DFT results

Formula & System & Theory & Remark & Result \\
\hline
bilayer of MoSiGeN4 (N-Si-N-Mo-N-Ge-N from the bottom) on MoSi2N4 in AbBcBbA CbBaBbC stacking & stacking sequence read from the bottom up, capital letters denote anions, lattice-matched by strain & HSE06-D3(BJ) on r²SCAN+rVV10 geometries & not checked against measurements; sensitive to the layer spacing, which this method didn't relax & stacking energy relative to AbBcBbA BaAcAaB 64.08 meV per unit cell \\
a bilayer of WSiGeN4 (N-Si-N-W-N-Ge-N from the bottom) on WSi2N4 in AbBcBbA AcCbCcA stacking & sites lettered from the bottom, anions in capitals, strained to a common lattice & rev-vdW-DF2 & not checked against measurements & stacking energy relative to AbBcBbA BaAcAaB 79.74 meV per unit cell; interlayer distance between facing atomic planes 3.477 Å; electrostatic potential step Δφ across the slab (vacuum above minus below) -545.1 mV \\
bilayer of WSiGeN4 (N-Ge-N-W-N-Si-N from the bottom) on MoSi2N4 in AbBcBbA CbBaBbC stacking & stacking sequence read from the bottom up, capital letters denote anions, lattice-matched by strain & optB86b-vdW & not checked against measurements & stacking energy relative to AbBcBbA BaAcAaB 35.14 meV per unit cell; interlayer distance between facing atomic planes 3.044 Å; electrostatic potential step Δφ across the slab (vacuum above minus below) 525.6 mV; interlayer C-mode frequency (rigid-layer approximation) 9.5 cm⁻¹; ω$_{LBM}$ (rigid layers) 27.4 cm⁻¹ \\
antiparallel bilayer of MoGe2N4 midway between AbBcBbA BaAcAaB and AbBcBbA CbBaBbC stacking & site letters run upward through the stack, cations lowercase and anions uppercase & HSE06-D3(BJ) on r²SCAN+rVV10 geometries & not checked against measurements; sensitive to the layer spacing, which this method didn't relax & stacking energy relative to AbBcBbA BaAcAaB 54.22 meV per unit cell \\